Computed values

ordered Ge0.2Si0.8C (#82), on the lattice of SnSi4C5 / PBEsol / mean nearest-neighbor separation 1.932 Å / mean bond length between the Ge site and its 4 nearest neighbours 2.016 Å